| crystal | space group | case | theory | remark | surface energy [J/m2] |
|---|---|---|---|---|---|
| tetragonal CrRh2 | I41/amd | (001) slab, 5.6 Å thin film | PET-OMat-S (machine-learned potential) | - | 2.50 |
| rhombohedral Ir4Ni | R-3m | (10-11) slab, 9.3 Å thin film | DFT (LDA) | doubtful: it includes the strain energy of another functional's geometry | 3.69 |
| orthorhombic Ti2PtAl3 | Cmmm | (100) slab, 9.5 Å thin film | PET-OMAD-S (machine-learned potential) | - | 1.93 |
| cubic Hf2MoPd | Fm-3m | (110) slab, 6.9 Å thin film | DFT (LDA) | doubtful: it includes the strain energy of another functional's geometry | 2.39 |
| tetragonal Ti2Co2Pd | P4/mbm | (100) slab, 10.1 Å thin film | DFT-r2SCAN | - | 2.29 |
| tetragonal FePtNi2 | I-4m2 | (100) slab, 7.3 Å thin film | DFT-PBEsol | - | 2.58 |
| HfTiSi | Pnma | (010) surface, 5.5 Å film | DFT-r2SCAN | - | 2.29 |
| tetragonal RuCoCu2 | P4/mmm | (110) slab, 3.5 Å thin film | DFT-r2SCAN | doubtful | 2.02 |